Calculated properties

amorphous SiO2 with 4.1 OH per nm², reaction Ru(acac)2(CO)2 → Ru(acac)2(CO)* + CO (Ru(acac)2(CO)2 = bis(acetylacetonato)dicarbonylruthenium) at a full inhibitor layer of bis(dimethylamino)dimethylsilane (bound by SiMe2(NMe2)2 + H* → SiC4H12N* + C2H7N; 2.1 per nm²), less one molecule per cell,, 1.45 nm² cell, gas at 10 Pa by transition-state theory on optB88-vdW//r2SCAN+rVV10 (remark: not checked against measurements; an unconfirmed saddle; one patch of a glass that a learned potential made; the reference layer relaxed to a lower form; the slab has a lower form; with estimated vibrations) -> common logarithm of the net per-site reaction rate in s⁻¹ at 150 °C, competition from other reactions ignored -17.6, common logarithm of the net per-site reaction rate in s⁻¹ at 250 °C, competition from other reactions ignored -13.1, common logarithm of the net per-site reaction rate in s⁻¹ at 350 °C, competition from other reactions ignored -11.6